Computed values

* ordered ZrIn0.5Al0.25Ga0.25 in Cmmm, +1% biaxial strain in the (001) plane: hybrid DFT (HSE06) DOS within ~0.4 eV of E_F 0.511 states/eV per atom, strain energy per atom 2.663 meV atom⁻¹, ⟨σ_∥⟩ (tension positive) 2.130 GPa
* ZrMo3S6Te2 in P3m1: DFT (LDA) DOS within ~0.4 eV of E_F 0.204 states/eV per atom
* HfAlNbN3 in P-3m1, P-3m1 order with 33% unlike pairs: LAK DOS within ~0.4 eV of E_F 0.246 states/eV per atom
* PbSi5C3Ge3 in P3m1, on the lattice of SnSi5C3Ge3: DFT-PBEsol (remark: doubtful) DOS within ~0.4 eV of E_F 0.291 states/eV per atom
* MnSnNi6 in P4/mmm: AM05 DOS within ~0.4 eV of E_F 1.083 states/eV per atom, degree of spin polarisation around E_F 10.27 %, largest on-site spin moment 3.047 μB
* MgMn2O4 in R3m: DFT (r2SCAN) (remark: not the ground state) DOS within ~0.4 eV of E_F 0.255 states/eV per atom, degree of spin polarisation around E_F 99.94 %, largest on-site spin moment 4.352 μB
* ordered Ta0.25Nb0.75CoP in Pm, at 3 GPa: DFT (r2SCAN) DOS within ~0.4 eV of E_F 0.665 states/eV per atom
* LaCoNiGa5 in C2/m: DFT-PBEsol DOS within ~0.4 eV of E_F 0.411 states/eV per atom, frequency of the highest optical mode at Γ in the computed cell 344.9 cm⁻¹, energy relative to the ordered Imm2 structure -1.995 meV atom⁻¹
* NbMo2O8 in P-3m1, on the lattice of CrMo2O8: hybrid DFT (HSE06) DOS within ~0.4 eV of E_F 0.198 states/eV per atom
* IrCoNi4Al6 in I4mm: optB88-vdW DOS within ~0.4 eV of E_F 0.497 states/eV per atom
* IrCoCu2Al6 in P-3m1, P-3m1 order with 33% unlike pairs: DFT (r2SCAN) DOS within ~0.4 eV of E_F 0.262 states/eV per atom, energy relative to the ordered P3m1 structure 0.238 meV atom⁻¹
* CrNi2Sn in Pm-3m: MS-PBEl (remark: not the ground state) DOS within ~0.4 eV of E_F 0.579 states/eV per atom, degree of spin polarisation around E_F 28.97 %, largest on-site spin moment 2.666 μB
* CaLa3Ni2Si2 in P1: DFT-PBEsol DOS within ~0.4 eV of E_F 0.736 states/eV per atom
* Cu3IrZn8 in Pm-3m: DFT (LDA) DOS within ~0.4 eV of E_F 0.369 states/eV per atom
* ordered TiPdCuGa0.5Al0.25In0.25 in I-42m: SOGGA11 DOS within ~0.4 eV of E_F 0.520 states/eV per atom
* MnAl6 in Cmcm: TM DOS within ~0.4 eV of E_F 0.341 states/eV per atom
* ordered Sc2CS0.5Te0.25Se0.25 in Imm2: DFT (r2SCAN) DOS within ~0.4 eV of E_F 0.130 states/eV per atom
* simple hexagonal Si in P6/mmm, started as P6/mmm: GFN1-xTB (tight binding) DOS within ~0.4 eV of E_F 0.529 states/eV per atom
* CaTi2O4 in Cmcm, +4.5% shear strain between [100] and [001]: SCAN+rVV10 DOS within ~0.4 eV of E_F 0.422 states/eV per atom
* PuFe2 in P63/mmc: DFT-PBEsol (remark: doubtful: the cells may be in different spin or electronic states, so their differences needn't come from the stated change) DOS within ~0.4 eV of E_F 2.545 states/eV per atom
* Magnéli phase W18O49, +1.5% biaxial strain in the (001) plane: DFT (r2SCAN) DOS within ~0.4 eV of E_F 0.192 states/eV per atom, ⟨σ_∥⟩ (tension positive) 7.110 GPa
* CoIn2 in Fddd, +1.5% uniaxial strain along [001]: WC DOS within ~0.4 eV of E_F 0.948 states/eV per atom
* PbSn2HgSe4 in Imma, Imma order with 62% unlike pairs: TM (remark: doubtful) DOS within ~0.4 eV of E_F 0.262 states/eV per atom
* ZrNbGaC in P3m1: DFT-PBEsol DOS within ~0.4 eV of E_F 0.349 states/eV per atom
* TaMoSSe3 in P-3m1, at 8 GPa: r2SCAN+rVV10 DOS within ~0.4 eV of E_F 0.326 states/eV per atom
* HfTi2Te6 in P-31c: DFT (r2SCAN) DOS within ~0.4 eV of E_F 0.427 states/eV per atom
* TiCoIrCu in P4222, on the lattice of TiCoIrAl: DFT (r2SCAN) (remark: doubtful) DOS within ~0.4 eV of E_F 0.697 states/eV per atom, degree of spin polarisation around E_F -40.21 %, largest on-site spin moment 1.705 μB
* CrPt5P in P4/mmm, spins ferromagnetic: DFT (r2SCAN) DOS within ~0.4 eV of E_F 0.671 states/eV per atom, degree of spin polarisation around E_F 63.88 %, largest on-site spin moment 3.446 μB
* C16H8F2N2Te2 in P21/c: r2SCAN+D3(BJ) DOS within ~0.4 eV of E_F 0.043 states/eV per atom
* Pd3Ni3Ag2AuSn6 in R3, +1% biaxial strain in the (10-10) plane: hybrid DFT (HSE06) DOS within ~0.4 eV of E_F 0.273 states/eV per atom, strain energy per atom 1.725 meV atom⁻¹, ⟨σ_∥⟩ (tension positive) 1.626 GPa
* CoPt3Al12 in P4/mmm, -2.25% biaxial strain in the (001) plane: hybrid DFT (HSE06) DOS within ~0.4 eV of E_F 0.300 states/eV per atom
* ordered BaMg2Zn0.5Cd0.5Ni in P4mm, on the lattice of Ba2Mg4Au2ZnCd: HSEsol (remark: doubtful) DOS within ~0.4 eV of E_F 0.571 states/eV per atom